gaseous Ru(vtms)(CO)4, name: tetracarbonyl(vinyltrimethylsilane)ruthenium
functional: ωB97X-D3(BJ)
Hirshfeld charge of the ruthenium atom: 0.24 e
Hirshfeld charge on the vinyltrimethylsilane ligand: -0.18 e
minimum Hirshfeld charge on a single CO ligand: -0.06 e
most positive Hirshfeld charge on a single CO ligand: 0.03 e